{"compound": "VPt4Zn3", "space_group": "P4/mmm", "method": "DFT-r2SCAN", "bulk modulus B [GPa]": 200}
{"compound": "PtIn3Ga3Ge2", "space_group": "P-62m", "method": "DFT-r2SCAN", "unscreened plasma frequency [eV]": 5.83, "√⟨v_F²⟩ [×10⁵ m/s]": 8.26, "resistivity–mean free path product (ρλ) [×10⁻¹⁶ Ω m²]": 12.8, "lowest free-carrier plasma energy [eV]": 5.45, "maximum plasma energy ħω_p [eV]": 6.53, "best-axis ρλ [×10⁻¹⁶ Ω m²]": 11.0}